Simulation summary

Q: What does revPBE give for AlSbO4 (P21) (at 1.5 GPa) (remark: doubtful: it includes the strain energy of another functional's geometry)?
A: The enthalpy relative to the P3121 phase is 54.93 meV/atom.